Computed values

lanthanum copper oxyselenide (LaCuOSe) (P4/nmm, No. 129), neutral lanthanum vacancy, 32 atoms per supercell by DFT-PBE -> mean radial displacement of the defect's first coordination shell (positive outward) 0.241 Å, largest host-atom relaxation distance 0.242 Å
LaSbTe (P4/nmm), (100) surface, 11.1 Å film by PET-OMAD-S (machine-learned potential) -> γ_surf 0.68 J/m2
Mg3Sn (P63/mmc) by DFT (LDA) -> density of states within about 0.2 eV of the Fermi energy 0.461 states/eV per atom
ordered Ga0.5Al0.5N, slab model of the (11-20) surface, film thickness ~8 Å by DFT-PBE -> EA 3.64 eV